{"compound": "GdMnSi", "space_group": "#129", "system": "Sb_Si, on 1 of 8 sublattice sites", "method": "r2SCAN meta-GGA", "energy of substitution [eV]": -0.96}